Simulation summary

We ran DFT-HSE06 on N_Si in β-silicon nitride (charge 0, spin 1/2, about C1 symmetry, nucleus: Si with 4 N at 1.71 to 1.77 Å, 2.63 Å from the atom with the most spin) (remark: the isotropic part lacks core polarization) and found that its weakest principal silicon-29 hyperfine coupling is -27.8 MHz, its ²⁹Si A-tensor principal component of second-largest magnitude is -28.2 MHz and its largest-magnitude principal value of the ²⁹Si hyperfine tensor is -35.4 MHz.

When As_Si-F_O in quartz (silica) [P3221] (charge +1, spin 1/2, about C1 symmetry, nucleus: Si with 4 O at 1.59 to 1.67 Å, 3.02 Å from the atom with the most spin) is calculated with DFT-HSE06 (remark: this charge is never the stable one; the isotropic part lacks core polarization), the weakest principal silicon-29 hyperfine coupling is 4.81 MHz, the ²⁹Si A-tensor principal component of second-largest magnitude is 5.19 MHz and the largest-magnitude principal value of the ²⁹Si hyperfine tensor is 5.94 MHz.

When Zn on Si's site next to Zn on Si's site in diamond cubic Si [Fd-3m] (charge +1, spin 1/2, about C2h symmetry, nucleus: Si with 4 Si at 2.35 to 2.36 Å, 5.9 Å from the atom with the most spin, mean of 4 alike) is calculated with DFT-HSE06 (remark: probably depends on the cell's size; sensitive to the k-mesh; rough, as it's sensitive to the k-mesh; the isotropic part lacks core polarization), the weakest principal silicon-29 hyperfine coupling is 0.08 MHz, the ²⁹Si A-tensor principal component of second-largest magnitude is 0.28 MHz and the largest-magnitude principal value of the ²⁹Si hyperfine tensor is -3.64 MHz.

When N_i in 4H-silicon carbide [P63mc] (4H polytype, charge +2, spin 1/2, about Cs symmetry, nucleus: Si with 4 C at 1.84 to 1.90 Å, 2.65 Å from the atom with the most spin) is calculated with DFT-HSE06 (remark: the isotropic part lacks core polarization), the weakest principal silicon-29 hyperfine coupling is -26.1 MHz, the ²⁹Si A-tensor principal component of second-largest magnitude is -27.0 MHz and the largest-magnitude principal value of the ²⁹Si hyperfine tensor is -68.8 MHz.